{"formula": "Ba2Y2O5", "sg": "C2/m", "xc": "r2SCAN shifted to the HSE06 gap", "lowest photon energy with direct absorption coefficient α_dir ≥ 1 μm⁻¹ [eV]": 4.84, "computed absorption onset relative to the band gap [eV]": 0.50, "lowest photon energy with direct absorption coefficient α_dir ≥ 10 μm⁻¹ [eV]": 5.62, "coefficient of direct absorption for 589 nm light [per μm]": 0.00, "ideal solar conversion efficiency of a 0.5 micron thick PV cell without phonon-assisted absorption [%]": 0.0}
{"formula": "MnCuNa₂Cl₆", "sg": "P1", "xc": "r2SCAN+U", "hole effective density of states (Nv) at 300 K [per cm³]": 4.9e+20, "valence-band separation Ev1 − Ev2 within the VBM spin channel [eV]": 0.02, "energy distance to the opposite-spin VBM [eV]": 0.48}